1. Co1 Ni3 Pt4 Si8 (space group Pm), neutral Co-on-Pt antisite defect (Co_Pt) (site 4 of 4), 32-atom supercell: hybrid DFT (HSE06) D(E) averaged from about 0.4 eV below to about 0.4 eV above EF 0.196 states/eV per atom